Calculated properties

Nb2Mo3 [I4/mmm]
functional: PBEsol
elastic constant C33: 416.6 GPa
elastic constant C44: 73.10 GPa
Drude plasma energy (mean over directions): 7.327 eV
Drude plasma energy (in the basal plane): 7.546 eV
Drude plasma energy (along c): 6.868 eV
resistivity times mean free path, ρλ (mean over directions): 7.893 10⁻¹⁶ Ω m²